Simulation summary

Calculations on (Nd, Al) co-substituted perovskite CaTiO<sub>3</sub> (2 Nd on Ca sites and 2 Al on Ti sites per 8 formula units) (one quasi-random cell, stress-free, space group Pm, pseudocubic axes a ≤ b ≤ c) with DFT-PBEsol (remark: not checked against measurements) yield a lattice parameter along the a axis of 3.791 Å, a b of 3.798 Å, a unit-cell dimension c of 3.801 Å and a volume per formula unit of 54.73 Å3.

Calculations on a Si atom (bonded to 1 H at 1.54 Å, 1 O at 1.70 Å and 2 Si at 2.31 to 2.35 Å; bonded to the added H; 0.7 Å into the Si from the interface) at interstitial H (charge -1; 0.9 Å into the Si from the interface) in a stack of Al<sub>2</sub>O<sub>3</sub>-covered Si(001) with r2SCAN ΔSCF on HSE06 geometries (remark: atoms' shifts narrowly missed their lab check; one small model of the interface; the frozen core made Si's shifts 12% too large in test molecules) yield a Si 2p core-level shift (CLS) referenced to the same atom in the defect-free cell of -1.32 eV.

Calculations on a C atom (in a molecule with no bond to the surface; bonded to H, O and C) of intact adsorbed benzaldehyde on Si(100)(2×1) with 0.5 ML OH and 0.5 ML H paired on each dimer, with OH confined to one side of the row (coverage 0.85 per nm²) with r2SCAN ΔSCF on r2SCAN+rVV10 geometries (remark: not checked against measurements; the surface is metastable, as it has a lower form; at best metastable, as a reacted form is lower) yield an initial-state part of the C 1s shift (relative to C bonded to H, O and C in gaseous benzaldehyde) of 1.08 eV.

Calculations on N-doped ZnTe (F-43m, 5.6×10²⁰ cm⁻³, 3.12% of Te sites substituted) (periodic array of neutral dopants, at the undoped r2SCAN+rVV10 lattice, no spin-orbit coupling) with LAK on r2SCAN geometries (remark: the same calculation in HSE06 missed its lab check) yield a calculated hole-induced band gap change in the pristine host (jellium model, equal carrier density) of 0.003 eV, an absorption-edge blueshift for the pristine host with as many holes and a uniform compensating background of 0.293 eV, an optical mass of the pristine host at the same hole density with compensating jellium of 0.530 mₑ and an unscreened plasma energy of the pristine host with as many holes and a uniform compensating background charge of 1.20 eV.

With rev-vdW-DF2, we obtain for CH3CHNCH3 adsorbed on Al-terminated NiAl(100) a ΔE<sub>ZPE</sub> upon adsorption of 0.03 eV, a net atoms-in-molecules (AIM) charge of the adsorbate of -1.60 e, an adsorption-induced work function shift Δφ for a surface area of 1.0 nm² per adsorbate of -0.51 eV and an ω<sub>max</sub> of the adsorbate (harmonic) of 2992 cm^-1.

Calculations on chromium replacing aluminum in corundum (alumina) (charge -1, spin 2, about C1 symmetry, nucleus: O with 3 Al at 1.81 to 1.93 Å and 1 Cr at 2.17 Å, 2.17 Å from the atom with the most spin) with PBEsol on HSE06 geometries yield a ¹⁷O A<sub>iso</sub> of -9.48 MHz, an anisotropic ¹⁷O hyperfine coupling constant b (A∥ = a + 2b) of -0.95 MHz, a ¹⁷O quadrupole coupling constant of 2.36 MHz and an atomic spin population (Voronoi partitioning) of 0.050 electrons.

With DFT-HSE06, we obtain for diffusion of interstitial nickel in boron nitride (BN) (space group F-43m, no. 216) (path: the lowest for long-range travel, charge 0) (remark: not checked against measurements) a lowest principal value of the migration dipole tensor, P<sub>saddle</sub> − ⟨P<sub>ground</sub>⟩ with the ground state averaged over its orientations (positive when it dilates the lattice) of -15.5 eV, a middle principal value of the elastic dipole difference between the transition state and the orientational average of the ground state, positive for expansion of -7.7 eV and a max. principal value of the migration dipole tensor, transition state minus orientational average of the ground state (> 0 for expansion) of 20.9 eV.

Calculations on Si on Y's site next to Zr on Y's site in cubic Y2O3 (space group Ia-3) (in its lowest form at each charge) with DFT-HSE06 (remark: the supercell may bias an open shell's anisotropy; not checked against measurements) yield a hydrostatic strain-induced shift in formation energy for charge state q = -1 at ΔV/V = -1.5%, with E<sub>F</sub> at the valence band maximum of -8 meV, a hydrostatic strain-induced shift in formation energy for charge state q = -1 at ΔV/V = +1.5%, with E<sub>F</sub> at the valence band maximum of -2 meV, a formation energy relative to the unstrained crystal at -2% biaxial strain in the (001) plane, most stable orientation, defect charge -1, Fermi energy at the valence band edge of -213 meV, a formation energy relative to the unstrained crystal at +2% biaxial strain in the (001) plane, most stable orientation, defect charge -1, Fermi energy at the valence band edge of -217 meV, a strain-induced shift in formation energy for the lowest-energy defect orientation, uniaxial stress along [110], -1% strain, q = -1, E<sub>F</sub> = E<sub>VBM</sub> of -104 meV and a strain-induced shift in formation energy for the lowest-energy defect orientation, uniaxial stress along [110], +1% strain, q = -1, E<sub>F</sub> = E<sub>VBM</sub> of -54 meV.

Calculations on t-phase ZrO<sub>2</sub> (space group P42/nmc) with 6.25 cation% Al and 6.25 cation% Ta (clamped to the polar phase's (001) plane at 0% biaxial strain, in its own lowest orientation, one quasi-random Zr28Al2Ta2O64 cell) with HSE06 on r2SCAN+rVV10 geometries (remark: the same calculation in r2SCAN+rVV10 missed its lab check) yield an energy above the polar Pca2_1 film of 3.2 meV per formula unit.

Calculations on a titanium–aluminum defect pair (Ti<sub>Ga</sub>–Al<sub>Ga</sub>) in monoclinic gallium oxide (charge 0, spin 1/2, on the Ga site with 6 O at a mean 2.00 Å and the Ga site with 6 O at a mean 2.00 Å, about C1 symmetry, nucleus: O with 2 Ga at 1.82 to 1.93 Å and 1 Ti at 2.01 Å, 2.01 Å from the atom with the most spin) with r2SCAN on HSE06 geometries (remark: in a test radical the isotropic part was over 25% off the all-electron value) yield a ¹⁷O A<sub>iso</sub> of 2.12 MHz and an anisotropic ¹⁷O hyperfine coupling constant b (A∥ = a + 2b) of -1.93 MHz.

Calculations on an O atom (neighbours Zn at 2.00 Å (which has 4 O), Zn at 2.02 Å (4 O), In at 2.20 Å (5 O), Zn at 2.20 Å (5 O); 3.04 Å from the defect) at an O vacancy holding one H (charge 0; as H on metal; the missing O was bonded to 1 In and 3 Zn; nearest metals Zn at 1.6 Å, In at 2.1 Å, Zn at 2.1 Å, Zn at 2.1 Å and Zn at 3.1 Å) in amorphous In-Zn oxide (In:Zn = 1:3) with LAK on r2SCAN geometries (remark: not checked against measurements; a learned potential made the glass; it may ionize in a larger cell; this form is never the stable one in HSE06) yield an A<sub>iso</sub>(¹⁷O) of -51.8 MHz, a principal ¹⁷O HFCC (smallest in magnitude) of -40.4 MHz, a ¹⁷O hyperfine tensor eigenvalue of second-largest magnitude of -40.8 MHz and a largest-magnitude ¹⁷O A-tensor principal component of -74.4 MHz.

Calculations on a Zn atom (bonded to 4 O; 2.29 Å from the defect) at interstitial H (charge -1; as H on metal; nearest metals Zn at 1.6 Å, Zn at 1.7 Å, Zn at 2.3 Å, Zn at 2.5 Å and Ga at 2.9 Å) in Ga-Zn-O in the amorphous phase (Ga:Zn at. ratio 1:2) with DFT-r2SCAN (remark: not checked against measurements; a learned potential made the glass; usually not the lowest form at this charge; without the cell's charged background, about 0.2 eV higher per unit of positive charge; with the core hole its sign may differ) yield a ΔE<sub>B</sub>(Zn 1s, initial state) with respect to the pristine-film Zn average of -0.55 eV and an initial-state Zn 1s core-level binding energy shift relative to the same atom in the defect-free structure of -0.06 eV.